Calculated properties

CaLaSe2 (space group I4_1/amd); r2SCAN; unit-cell parameter a 6.032 angstrom; c-axis lattice parameter 12.03 angstrom; density 5.112 g/cm3; mean nearest-neighbor separation 2.958 angstrom; minimum atomic pair distance r_min 2.939 angstrom
GeIn2(110) (space group Fm-3m), 11.9 Å film; PBEsol; surface formation energy 0.49 J/m²
AsCdCs2K2P (space group R3m); HSE06; VRH shear modulus G 6.04 GPa; modulus of elasticity (Hill average) 15.88 GPa; formation energy referenced to the R-3m phases of Cs2K2CdP2 and Cs2K2CdAs2 0.786 meV/atom; ν (Hill average) 0.314; longitudinal wave speed c_L in a polycrystal 2.671 km s⁻¹; polycrystalline shear wave velocity 1.391 km s⁻¹
Mo3S7SeW (space group Cm), neutral Se on the S site (site 7 of 7), 24-atom cell; HSE06@PBE; calculated width of the largest electronic gap close to E_F 1.320 eV; calculated energy gap between occupied and unoccupied states 1.320 eV
GaMg2N4Sb (space group Pmn2_1), Hg substitutional on Ga, 1 in 4; r2SCAN; net magnetic moment of the simulation cell (spin only) 1 Bohr magnetons; largest local spin magnetic moment μ_spin 0.457 Bohr magnetons
Mo2IrNiGe2 (space group P-4m2), (001) surface, 6.3 Å film; PBEsol; net spin moment 0.34 μ_B/atom
Cu2CdSnS2Se2 (space group Fmm2), I substituting for Se, 1 in 8; r2SCAN; energy of substitution 1.02 eV
BaInSnH (space group P3m1), Ge substituting for In, 1 in 9; r2SCAN+rVV10 (remark: doubtful); energy of substitution 0.77 eV
Ni4Pt5(001) (space group C2/m), 7.6 Å film; r2SCAN; mean nearest-neighbor separation 2.494 angstrom; film thickness (nucleus to nucleus) 6.291 angstrom; minimum atomic pair distance r_min 2.424 angstrom
As2GeRb2 (space group Ibam), neutral Rb interstitial, 30-atom cell, from the pure elements; MACE-MPA-0 (machine-learned potential); defect formation enthalpy ΔH_f 0.65 eV
HfAuAl (space group P-62m), (10-10) surface, 5.8 Å film; r2SCAN; mean nearest-neighbor separation 2.635 angstrom; film thickness (nucleus to nucleus) 4.375 angstrom; minimum atomic pair distance r_min 2.576 angstrom
FeI12Y7 (space group R-3); PBEsol; D(E) averaged from about 0.4 eV below to about 0.4 eV above E_F 0.476 states/eV per atom; degree of spin polarisation around E_F -10.26 %; largest local spin magnetic moment μ_spin 0.061 Bohr magnetons
AuCa2Pt(110) (space group P4/mmm), 12.4 Å film; r2SCAN+SOC; work function φ 2.93 eV
CaCuO2 (space group P4/mmm), N substituting for O, 1 in 16; r2SCAN+D3(BJ); D(E) averaged from about 0.4 eV below to about 0.4 eV above E_F 0.302 states/eV per atom
BaMg6Sn2 (space group P4/mmm), neutral Ba vacancy, 36-atom cell, from the pure elements; rev-vdW-DF2 (remark: doubtful: it includes the strain energy of another functional's geometry); defect formation enthalpy ΔH_f 3.17 eV
ScPtAu (space group I4mm), Ti substituting for Sc, 20% Ti; M06-SX; D(E) averaged from about 0.4 eV below to about 0.4 eV above E_F 0.327 states/eV per atom